Computed values

compound	space group	method	mean atomic volume [Å³/atom]
AlMgCaNaSi₄O₁₂	C2	r²SCAN+rVV10	10.4